First-principles data

We ran TM on titanium trialuminide (TiAl3) (space group R-3m) and found that its density of states within about 0.4 eV of the Fermi energy is 0.541 states/eV per atom.